HfTi3O8 (space group C222) | DFT-r2SCAN (remark: without LO-TO splitting) | maximum zone-center phonon frequency (no LO-TO splitting) 843 1/cm